Q: What does r2SCAN meta-GGA give for Ca2NiPt3Ga4 [No. 115]?
A: The magnitude of m_s(Ni) with SOC is 0.30 μ_B and the net μ_spin (SOC) is 0.30 μB per formula unit.